Computed values

formula & case & method & remark & result \\
\hline
substitutional Sn at a lattice site 3.9 Å below the stepped Ru(10-15) surface & - & BEEF-vdW on rescaled rev-vdW-DF2 geometries & the same calculation in rev-vdW-DF2 missed its lab check on pure metals & substitution energy (Sn taken from solid α-Sn, Ru returned to solid Ru) 0.59 eV \\
Zr_Si in MoSi2(112) (tetragonal phase, Si termination, depth 0.5 Å) & off-site relaxation of Zr & RPBE on rescaled rev-vdW-DF2 geometries & the same calculation in rev-vdW-DF2 missed its lab check on pure metals & substitution energy (Zr taken from solid Zr, Si returned to solid Si) -0.20 eV; segregation energy (from the like site 4.4 Å deep, negative if this site is favored) -1.51 eV \\
Hf substituting for one Ir atom at a depth of 3.8 Å in Ir(100) & - & r2SCAN+rVV10 on rescaled rev-vdW-DF2 geometries & the same calculation in rev-vdW-DF2 missed its lab check on pure metals; the real surface reconstructs, unlike this one & substitution energy (Hf taken from solid Hf, Ir returned to solid Ir) -2.43 eV \\
C_Si in TiSi(210) (Si/Ti-terminated, site depth 0.7 Å) & axes b < c < a & BEEF-vdW on rescaled rev-vdW-DF2 geometries & the same calculation in rev-vdW-DF2 missed its lab check on pure metals & substitution energy (C taken from gaseous CH4 minus 2 H2, Si returned to solid Si) 3.20 eV; segregation energy (from the like site 5.0 Å deep, negative if this site is favored) 0.16 eV \\
I substituting for one Rh atom at a depth of 5.2 Å in Rh(110) & - & r2SCAN+rVV10 on rescaled rev-vdW-DF2 geometries & the same calculation in rev-vdW-DF2 missed its lab check on pure metals & substitution energy (I taken from gaseous HI minus ½ H2, Rh returned to solid Rh) 2.42 eV \\
Si-terminated PtSi(011) with one Pt atom 1.0 Å below the surface replaced by Ta & unit cell with b < a < c & RPBE on rescaled rev-vdW-DF2 geometries & the same calculation in rev-vdW-DF2 missed its lab check on pure metals & substitution energy (Ta taken from solid Ta, Pt returned to solid Pt) 1.65 eV; segregation energy (from the like site 4.0 Å deep, negative if this site is favored) 0.51 eV \\
one bromine atom incorporated on the silicon sublattice of NiSi at 5.0 Å below the Ni/Si-terminated (010) face & unit cell with b < a < c & rev-vdW-DF2 & this method missed its lab check on pure metals & substitution energy (Br taken from gaseous HBr minus ½ H2, Si returned to solid Si) 3.10 eV \\
P in place of one Co atom 1.9 Å below the Co/Si-terminated CoSi2(110) surface & - & rev-vdW-DF2 & this method missed its lab check on pure metals & substitution energy (P taken from gaseous PH3 minus 3/2 H2, Co returned to ferromagnetic solid Co) 1.15 eV; segregation energy (from the like site 3.8 Å deep, negative if this site is favored) -0.20 eV \\
C in place of one Rh atom 0.2 Å below the Al/Rh-terminated RhAl(110) surface & C relaxes off the site & BEEF-vdW on rescaled rev-vdW-DF2 geometries & the same calculation in rev-vdW-DF2 missed its lab check on pure metals & substitution energy (C taken from gaseous CH4 minus 2 H2, Rh returned to solid Rh) 5.33 eV; segregation energy (from the like site 4.3 Å deep, negative if this site is favored) -1.34 eV \\
Sc in place of one Si atom 0.6 Å below the Si-terminated C54-TiSi2(111) surface & axes a < b < c & RPBE on rescaled rev-vdW-DF2 geometries & the same calculation in rev-vdW-DF2 missed its lab check on pure metals; the clean surface is partly reconstructed; metastable, as a structure with a displaced host atom lies over 1 eV lower & substitution energy (Sc taken from solid Sc, Si returned to solid Si) 0.66 eV; segregation energy (from the like site 4.4 Å deep, negative if this site is favored) -0.35 eV \\
Si atom occupying an Ta site in amorphous Ta50C25N25 & averaged over sites & RPBE on r2SCAN geometries & not checked against measurements; a learned potential made the glass & substitution energy (against bulk Si and bulk Ta) 2.04 eV \\
Rh atom occupying an Zr site in amorphous Ni50Zr50 & averaged over sites & PBEsol on r2SCAN geometries & not checked against measurements; a learned potential made the glass; only 2 sites gave a value & substitution energy (against bulk Rh and bulk Zr) -0.54 eV \\
Si substituting for one Cu atom at a depth of 1.2 Å in Cu(110) & - & BEEF-vdW on rescaled rev-vdW-DF2 geometries & the same calculation in rev-vdW-DF2 missed its lab check on pure metals & substitution energy (Si taken from solid Si, Cu returned to solid Cu) -0.21 eV; segregation energy (from the like site 3.7 Å deep, negative if this site is favored) -0.07 eV \\
W-substituted Pd(111) (one host atom replaced in the top layer) & - & BEEF-vdW on rescaled rev-vdW-DF2 geometries & the same calculation in rev-vdW-DF2 missed its lab check on pure metals & substitution energy (W taken from solid W, Pd returned to solid Pd) -0.23 eV; segregation energy (from the like site 4.5 Å deep, negative if this site is favored) 0.92 eV \\
Ge in place of one Al atom 2.7 Å below the Al-terminated γ-TiAl(110) surface & indices of the four-atom cell & rev-vdW-DF2 & this method missed its lab check on pure metals & substitution energy (Ge taken from solid Ge, Al returned to solid Al) -0.22 eV; segregation energy (from the like site 5.5 Å deep, negative if this site is favored) 0.06 eV \\
Br substituting for one Al atom at a depth of 2.4 Å in Al(111) & off-site relaxation of Br & BEEF-vdW on rescaled rev-vdW-DF2 geometries & the same calculation in rev-vdW-DF2 missed its lab check on pure metals; a whole plane shifted sideways, so it may depend on the slab's size & substitution energy (Br taken from gaseous HBr minus ½ H2, Al returned to solid Al) 1.87 eV; segregation energy (from the like site 4.7 Å deep, negative if this site is favored) -0.41 eV \\
one B-for-Si substitution 1.9 Å deep in TaSi2(10-12) with Si termination & off-site relaxation of B & RPBE on rescaled rev-vdW-DF2 geometries & the same calculation in rev-vdW-DF2 missed its lab check on pure metals & substitution energy (B taken from gaseous BH3 minus 3/2 H2, Si returned to solid Si) 0.52 eV; segregation energy (from the like site 4.2 Å deep, negative if this site is favored) -0.16 eV \\
one O-for-Si substitution 0.4 Å deep in ZrSi2(021) with Si termination & axes c < a < b, O relaxes off the site & r2SCAN+rVV10 on rescaled rev-vdW-DF2 geometries & the same calculation in rev-vdW-DF2 missed its lab check on pure metals & substitution energy (O taken from gaseous H2O minus H2, Si returned to solid Si) -0.95 eV; segregation energy (from the like site 5.3 Å deep, negative if this site is favored) -2.84 eV \\
Ga in place of one Sc atom 0.2 Å below the Al/Sc-terminated Al3Sc(111) surface & - & BEEF-vdW on rescaled rev-vdW-DF2 geometries & the same calculation in rev-vdW-DF2 missed its lab check on pure metals & substitution energy (Ga taken from gaseous GaH3 minus 3/2 H2, Sc returned to solid Sc) 0.26 eV; segregation energy (from the like site 4.9 Å deep, negative if this site is favored) -1.14 eV \\
substitutional Ag at a top-layer Si site of Co/Si-terminated CoSi(100) & - & BEEF-vdW on rescaled rev-vdW-DF2 geometries & the same calculation in rev-vdW-DF2 missed its lab check on pure metals; the clean slab may be magnetic & substitution energy (Ag taken from solid Ag, Si returned to solid Si) 1.74 eV \\
Sb in place of one Si atom in the top plane of the Si-terminated MnP-type RhSi(011) surface & unit cell with b < a < c & BEEF-vdW on rescaled rev-vdW-DF2 geometries & the same calculation in rev-vdW-DF2 missed its lab check on pure metals & substitution energy (Sb taken from gaseous SbH3 minus 3/2 H2, Si returned to solid Si) -1.58 eV; segregation energy (from the like site 4.2 Å deep, negative if this site is favored) -1.64 eV \\
Si-terminated NbSi2(10-12) with one Nb atom 4.1 Å below the surface replaced by Cu & - & rev-vdW-DF2 & this method missed its lab check on pure metals & substitution energy (Cu taken from solid Cu, Nb returned to solid Nb) 3.32 eV \\
one molybdenum atom incorporated on the nickel sublattice of NiAl at 4.2 Å below the Al/Ni-terminated (110) face & - & r2SCAN+rVV10 on rescaled rev-vdW-DF2 geometries & the same calculation in rev-vdW-DF2 missed its lab check on pure metals & substitution energy (Mo taken from solid Mo, Ni returned to ferromagnetic solid Ni) 1.84 eV \\
In substituting for one Mo atom at a depth of 2.1 Å in Mo(110) & - & r2SCAN+rVV10 on rescaled rev-vdW-DF2 geometries & the same calculation in rev-vdW-DF2 missed its lab check on pure metals & substitution energy (In taken from gaseous InH3 minus 3/2 H2, Mo returned to solid Mo) -0.98 eV; segregation energy (from the like site 4.4 Å deep, negative if this site is favored) 0.21 eV \\
Li atom occupying an W site in amorphous W2N & averaged over sites & PBEsol on r2SCAN geometries & not checked against measurements; a learned potential made the glass & substitution energy (against bulk Li and bulk W) 0.57 eV \\
O_Si in WSi2(112) (tetragonal phase, Si termination, depth 0.5 Å) & off-site relaxation of O & rev-vdW-DF2 & this method missed its lab check on pure metals & substitution energy (O taken from gaseous H2O minus H2, Si returned to solid Si) 0.01 eV; segregation energy (from the like site 4.4 Å deep, negative if this site is favored) -3.29 eV \\
Pt in place of one Al atom in the top plane of the Al-terminated θ-CuAl2(001) surface & Pt relaxes off the site & r2SCAN+rVV10 on rescaled rev-vdW-DF2 geometries & the same calculation in rev-vdW-DF2 missed its lab check on pure metals & substitution energy (Pt taken from solid Pt, Al returned to solid Al) -1.17 eV; segregation energy (from the like site 4.7 Å deep, negative if this site is favored) -0.08 eV \\
sulfur substituting for a single nickel atom 0.7 Å beneath the nickel-terminated (100) surface of delta-Ni2Si & S relaxes to an off-site position, axes chosen so that b < a < c & BEEF-vdW on rescaled rev-vdW-DF2 geometries & the same calculation in rev-vdW-DF2 missed its lab check on pure metals; the clean slab may be magnetic; run without spin, though it may be magnetic; metastable, as the impurity lies lower away from the site & substitution energy (S taken from gaseous H2S minus H2, Ni returned to ferromagnetic solid Ni) 0.03 eV \\
I substituting for one Ta atom at a depth of 4.6 Å in Ta(110) & - & BEEF-vdW on rescaled rev-vdW-DF2 geometries & the same calculation in rev-vdW-DF2 missed its lab check on pure metals & substitution energy (I taken from gaseous HI minus ½ H2, Ta returned to solid Ta) 2.08 eV \\
substitutional Ni at a top-layer Si site of the Si-terminated NiSi2(111) surface & off-site relaxation of Ni & BEEF-vdW on rescaled rev-vdW-DF2 geometries & the same calculation in rev-vdW-DF2 missed its lab check on pure metals & substitution energy (Ni taken from ferromagnetic solid Ni, Si returned to solid Si) 0.39 eV; segregation energy (from the like site 4.6 Å deep, negative if this site is favored) 0.84 eV \\
Li atom occupying an Ta site in amorphous Ta36Si14N50 & averaged over sites & RPBE on r2SCAN geometries & not checked against measurements; a learned potential made the glass; only 1 site gave a value & substitution energy (against bulk Li and bulk Ta) -0.48 eV \\
F in place of one N atom in the top plane of the N-terminated ε-TaN(10-11) surface & - & RPBE on rescaled rev-vdW-DF2 geometries & the same calculation in rev-vdW-DF2 missed its lab check on pure metals; metastable, as the impurity lies lower away from the site & substitution energy (F taken from gaseous HF minus ½ H2, N returned to gaseous NH3 minus 3/2 H2) 0.66 eV; segregation energy (from the like site 4.8 Å deep, negative if this site is favored) -2.89 eV \\